[GGA-PBEsol] CoTaO3 (R-3): net moment = 0.40 μB per atom
[LDA] Ru4S3OCl4 (P3m1): net moment = 0.00 μB per atom
[vdW-DF2] ScMoFe4 (F-43m) (remark: doubtful): net moment = 1.12 μB per atom
[GGA-PBEsol] Cu3Au-type PtNi3, +2% biaxial strain in the (110) plane: net moment = 0.62 μB per atom [measured: unstrained PtNi3 (Cu3Au type, Pm-3m): saturation moment per atom = 0.415 μB (0 K, ordered state)]
[TPSS] SrLaCo2N2 (P-4m2), on the lattice of SrLaRh2N2: net moment = 0.50 μB per atom
[GGA-PBEsol] L21 MnIr2Al: net moment = 1.00 μB per atom
[MS-B86bl] AlNiP (P63/mmc), on the lattice of MgNiP: net moment = 0.00 μB per atom
[GGA-PBEsol] Sc3FeO (Pm-3m), -0.5% biaxial strain in the (111) plane: net moment = 0.23 μB per atom
[HSE] defect chalcopyrite manganese gallium selenide, -3.6% biaxial strain in the (001) plane: net moment = 0.71 μB per atom
[GGA-PBEsol] Nb2MoIn9 (Fmmm): net moment = 0.05 μB per atom
[LDA] Pb2Fe2OS2F2 (I4/mmm), at 6 GPa: net moment = 0.86 μB per atom
[LDA] ZrMoS3Te (P3m1), at 4 GPa: net moment = 0.00 μB per atom
[HSE] monoclinic wolframite-type copper tungstate, +3% biaxial strain in the (010) plane, other dimensions held (remark: not the ground state): net moment = 0.17 μB per atom
[PBEsol+SOC] TiMnMo (Imma): net moment = 0.28 μB per atom
[PBEsol+U] FeCuC5N6O (I4mm), -1.2% biaxial strain in the (001) plane: net moment = 0.07 μB per atom
[PBEsol+SOC] FeCo2PtN (P4/mmm): net moment = 1.20 μB per atom